* α-cristobalite SiO2(101) with 4.9 single silanols per nm², recoil ejection of H from the surface, single recoil event of 7.426 eV, outermost H knocked outward at 0° to the surface normal, 1 H-O bond to the substrate, 1.63 nm² supercell at 0 K: r2SCAN molecular dynamics magnetic moment within the H's atomic spheres (at 1.46 fs) 0.00 μB, magnetic moment within the H's atomic spheres (at 3.12 fs) 0.00 μB, magnetic moment within the H's atomic spheres (at 5.22 fs) 0.19 μB, magnetic moment within the H's atomic spheres (at 9.16 fs) 0.32 μB, magnetic moment within the H's atomic spheres (at 14.97 fs) 0.37 μB
* rearranged amorphous Si₃N₄ with NH₂ and NH groups, recoil ejection of H from the surface, single recoil event of 5.724 eV, outermost H knocked outward at 0° to the surface normal, 1 H-N bond to the substrate, 1.16 nm² supercell at 0 K: r2SCAN molecular dynamics (remark: a learned potential made the glass) magnetic moment within the H's atomic spheres (at 1.74 fs) 0.00 μB, magnetic moment within the H's atomic spheres (at 4.16 fs) 0.00 μB, magnetic moment within the H's atomic spheres (at 8.98 fs) 0.34 μB, magnetic moment within the H's atomic spheres (at 16.58 fs) 0.38 μB, magnetic moment within the H's atomic spheres (at 24.5 fs) 0.38 μB